DFT results

Compound  Symmetry  Case  Functional  Computed minimum vertical band gap [eV]
CoPS  P21/c  (001) surface, 13.3 Å film  HISS  1.637
Al4PAsSb2  P3m1  (11-20) surface, 10.3 Å film  DFT (PBEsol)  1.166
Mg3Se2Te  Cc  -  DFT (PBEsol)  2.223
YHBrI  P6₃mc  two-dimensional structure, 4 layers  DFT-LDA  2.740
ordered MgBr₀.₅I₁.₅  Pm  two-dimensional structure, 2 layers  r²SCAN+D3(BJ)  4.310
(001)-oriented SrMgGe surface  Pnma  4.2 Å film  HSE06 hybrid DFT  0.666
(100)-oriented ordered CuIn₀.₅Al₀.₅Se₂ surface  I4̄2m  8.5 Å film  HSE12  1.444
HfZr2S3Se3  R3  sheet, 2 layers  r²SCAN+D3(BJ)  1.620
(110)-oriented K₂Pt surface  Fm3̄m  10.6 Å film  HISS  2.250
(112̄0)-oriented ordered LaAs₀.₅Sb₀.₅ surface  P6₃/mmc  8.8 Å film  r2SCAN meta-GGA  0.562
InAl2NAs2  P3m1  (11-20) surface, 3.9 Å film  DFT (PBEsol)  1.640
Sr₃AsBi  Pmmn  -  sX-LDA  0.925